Simulation summary

* CH$_3$NCN(ads) → CH$_3$N(ads) + CN(ads) on CoSi$_2$(111) with Si termination: rev-vdW-DF2 N-C separation at the saddle point for the dissociating bond 1.96 Å, modulus of the imaginary harmonic frequency of the transition structure on a rigid slab 251 cm-1, net adsorbate charge at the transition state from Bader analysis -2.25 e, E$_{ZPE}$(TS) − E$_{ZPE}$(IS) -0.07 eV
* decomposition of adsorbed CH$_3$C(CH$_3$)NC(CH$_3$)N to adsorbed CH$_3$C(CH$_3$)N and adsorbed CH$_3$CN on Co/Si-terminated CoSi(100): rev-vdW-DF2 N-C separation at the saddle point for the dissociating bond 1.95 Å, modulus of the imaginary harmonic frequency of the transition structure on a rigid slab 244 cm-1, net adsorbate charge at the transition state from Bader analysis -1.10 e, E$_{ZPE}$(TS) − E$_{ZPE}$(IS) -0.05 eV
* NCHCHN* dissociation to CHCHN* + N* on the NiAl(110) surface exposing both Al and Ni: rev-vdW-DF2 N-C separation at the saddle point for the dissociating bond 2.13 Å, modulus of the imaginary harmonic frequency of the transition structure on a rigid slab 356 cm-1, net adsorbate charge at the transition state from Bader analysis -3.21 e, E$_{ZPE}$(TS) − E$_{ZPE}$(IS) -0.08 eV
* elementary step CH$_3$N(C)CH* + * → CH$_3$NC* + CH* on W(110): rev-vdW-DF2 N-C separation at the saddle point for the dissociating bond 1.88 Å, modulus of the imaginary harmonic frequency of the transition structure on a rigid slab 502 cm-1, net adsorbate charge at the transition state from Bader analysis -1.67 e, E$_{ZPE}$(TS) − E$_{ZPE}$(IS) -0.11 eV